First-principles data

When ScInS$_{2}$ (space group R-3m) is calculated with PBEsol (remark: doubtful: the gap is so narrow that the bands may be inverted), the average electron effective mass is 0.94 m0. We ran TASK on Mg$_{3}$Zn$_{3}$S$_{4}$Te$_{2}$ (space group P3m1) and found that its average electron effective mass is 0.28 m0. We ran r²SCAN on Cs$_{2}$PdH$_{6}$ (space group Fm-3m) and found that its average electron effective mass is 0.95 m0. When NaSnIrH6 (space group P3m1) is calculated with PBEsol, the average electron effective mass is 0.65 m0. When CuSiPS (space group R3m) is calculated with TASK, the average electron effective mass is 0.34 m0. When Mg4HfGe3O12 (space group P-1) is calculated with WC, the average electron effective mass is 0.42 m0. When SnZr$_{2}$S$_{3}$Se$_{3}$ (space group P3m1) is calculated with rVV10, the average electron effective mass is 0.47 m0. We ran HSE03+SOC on SrCaZr2O6 (space group Imm2) and found that its average electron effective mass is 0.69 m0.